Calculated properties

Boltzmann equation in the hybrid HSE06 gives Ca₄CrN₄ (space group Pnma) a share of the lattice thermal conductivity that is tunnelling between modes at 300 K by the Boltzmann equation in HSE06 of 14.41 %, a mean width of the phonons, as a share of their frequency, at 300 K by the Boltzmann equation in HSE06 of 2.43 % and a mean lattice thermal conductivity in HSE06 at 300 K of 3.56 W/(m K).